Cu2BeSiS4 (space group I-42m) by DFT (PBEsol) => energy of formation -0.64 eV/atom
Ti3WAl4 (space group C2/m) by EAM (force field) => shear modulus (Hill average) 25.12 GPa, Young's modulus (Hill average) 69.33 GPa, Poisson's ratio (Hill average) 0.380, longitudinal speed of sound in a polycrystal 4.999 km/s, transverse speed of sound in a polycrystal 2.197 km/s, elastic Debye temperature 285.2 K
GaAlLu6N2 (space group Fm-3m) by DFT (r2SCAN) => density 10.06 g/cm³, mean distance to the nearest neighbour 2.487 Å, lattice constant a 9.187 Å, mean distance from the Lu site to its 2 nearest neighbours 2.297 Å
YCuS2 (space group P-421m) by MS1 => energy of formation -1.42 eV/atom
AuLuO2 (space group R-3m) by hybrid DFT (HSE06) => energy of formation -2.33 eV/atom
MnCoCaGe2 (space group I-4m2), (001) plane strained biaxially by +1.5% by DFT (PBEsol) => density of states within about 0.2 eV of the Fermi level 0.548 states/eV per atom, spin polarisation near the Fermi level -23.52 %, largest spin moment on one atom 2.406 μB, energy relative to the unstrained cell 3.143 meV/atom, mean in-plane stress, positive in tension 2.044 GPa
Y2MgTe4 (space group R-3m) by PET-MAD-S 1.6+D3(BJ) (machine-learned potential) => volume 32.0 Å³/atom
L11 PdPt by DFT (PBEsol) => density of states within about 0.2 eV of the Fermi level 1.882 states/eV per atom, mean Fermi velocity 3.528 10⁵ m/s, Drude plasma energy (mean over directions) 7.746 eV, Drude plasma energy (in the basal plane) 7.939 eV, Drude plasma energy (along c) 7.344 eV, resistivity times mean free path, ρλ (mean over directions) 4.145 10⁻¹⁶ Ω m²